Simulation summary

When CeNiZn [P-62m] is calculated with r²SCAN, the formation energy is -0.37 eV per atom.
We ran r2SCAN+rVV10 on LiSiAsSe [Pca21] and found that its formation energy is -0.67 eV per atom.
We ran r²SCAN on Ce3Si6N11 [P4bm] and found that its formation energy is -1.50 eV per atom.
We ran r2SCAN+rVV10 on AgAsSe2 [P-1] and found that its formation energy is -0.11 eV per atom. In experiments on AgAsSe2 (phase not stated), the formation enthalpy is -54.4 kJ/mol (298 K, EMF).
When Rh4Rb2SiAs3 [P-4m2] is calculated with r²SCAN, the formation energy is -0.45 eV per atom.
We ran r²SCAN on Ga6Pt7Y4 [Im-3m] and found that its formation energy is -0.83 eV per atom.
When SnZnO2 [Pnnm] is calculated with r²SCAN, the formation energy is -1.42 eV per atom.
When BaIr4As12 [Im-3] is calculated with r2SCAN+rVV10, the formation energy is -0.55 eV per atom.
When PtCo7As16O48 [C2/m] is calculated with r2SCAN+U, the formation energy is -1.38 eV per atom.
We ran r²SCAN on Al8PaLaC8 [P-1] and found that its formation energy is -0.29 eV per atom.
We ran r²SCAN on GaSnSbO6 [Cmmm] and found that its formation energy is -1.82 eV per atom.
When Hg2W6V3Ti [P4/nmm] is calculated with r²SCAN, the formation energy is -0.05 eV per atom.
When Mo4As3S8 [P-3] is calculated with vdW-DF-cx, the formation energy is -0.76 eV per atom.
When W3ZrScC5 [Pmn21] is calculated with r²SCAN, the formation energy is -0.44 eV per atom.
When SnIr18Ni8 [Immm] is calculated with r²SCAN, the formation energy is 0.04 eV per atom.
When Bi2O3 [Pa-3] is calculated with r²SCAN, the formation energy is -1.25 eV per atom. Experimentally, Bi2O3 (monoclinic, P21/c) has a formation enthalpy of -574 kJ/mol, or -1.19 eV/atom (298 K).